DFT results

- Ga1 Mo4 Se8 in Imm2, No. 44: DFT (r2SCAN) saturation magnetization 0.043 T
- Ac1 Cl18 Nb6 in R-3, No. 148: r2SCAN+rVV10 saturation magnetization 0.018 T